First-principles data

Formula  Case  Functional  Remark  Result
H-containing amorphous SiBCN (8 at.% H, simulated as Si28B24N54C8H10)  one N2 molecule, at one cell's lowest site, centred 3.06 Å from the nearest atom of the undisturbed glass, closest contact N to H 2.64 Å, at rest  r2SCAN+rVV10  the glass is a bond-switching model; for the intact gas, which may also react with the glass  harmonic vibrational frequency of the guest's highest mode with the glass atoms frozen 2490 1/cm; 2nd highest harmonic frequency of the guest (host atoms fixed) 90 1/cm; 3rd highest harmonic frequency of the guest (host atoms fixed) 70 1/cm; 4th highest harmonic eigenfrequency of the guest with the glass immobilised 50 1/cm; 5th highest harmonic eigenfrequency of the guest with the glass immobilised 40 1/cm
CCO(ads) → CO(ads) + C(ads) on Ir(211)  -  rev-vdW-DF2  -  r‡(C–C), breaking bond 1.76 Å; imaginary frequency of the transition state (magnitude, rigid slab) 458 1/cm; net Bader charge on the adsorbate in the activated complex -0.53 e; E_ZPE(TS) − E_ZPE(IS) -0.03 eV